Simulation summary

- SiO$_{2}$-covered Si(001), Si atom (bonded to 3 O at 1.63 to 1.66 Å and 1 Si at 2.42 Å; 1.4 Å from the defect's centre; 2.5 Å into the amorphous SiO2 from the interface) at an O vacancy (charge 0; 3.1 Å into the amorphous SiO2 from the interface) in a stack: r2SCAN ΔSCF on HSE06 geometries (remark: atoms' shifts narrowly missed their lab check; one small model of the interface; the frozen core made Si's shifts 12% too large in test molecules) Si 2p core-level shift relative to the same atom in the defect-free structure -0.68 eV